According to DFT (PBEsol), the band of the bend of OH bonded to Si (one mode per cell) at the reacting site after the step O-H* + O-Hf(NEtMe)3* → (O)2Hf(NEtMe)2* + HNEtMe (earlier: Hf(NEtMe)4 binds at O-H and loses NEtMe as HNEtMe) on a-SiO₂ with 4.1 surface OH sites per nm² (lateral cell size 1.5 nm²) (remark: such values missed their lab check in r2SCAN+rVV10; one small patch, and a learned potential made the glass; the product may have lower forms) has a harmonic vibrational frequency of 917 cm⁻¹.
According to rev-vdW-DF2, the band of the skeletal bend at Mo bonded to Cl, two O and Si (mixed with the motion of the slab's own bonds; Mo-Cl stretch of Cl bonded to Mo; one mode per cell) at the reacting site after the step Si-H* + MoO2Cl2 → Si-MoO2Cl* + HCl on (111) face of silicon with one hydrogen atom chemisorbed on each outermost atom (lateral cell size 1.2 nm²) (remark: the product may have lower forms; less sure, as it couples to atoms that were held) has a harmonic vibrational frequency of 308 cm⁻¹.
According to DFT (r2SCAN), Sn on Hf's site next to interstitial H in monoclinic HfO2 (space group P21/c) (charge -1, C1 symmetry, local vibrational mode: the 3rd highest of 3) has a harmonic frequency of 972 cm⁻¹.
At the HSE06 at r²SCAN's lattice level, Si-site Mg neighboring Si-site Ti in β-Si₃N₄ (space group #176) (charge -2, C1 symmetry, local vibrational mode: the 3rd highest of 4, mostly of atoms other than the defect's Mg) (remark: may lie within the host's longitudinal optical band) shows a harmonic frequency of 1153 cm⁻¹.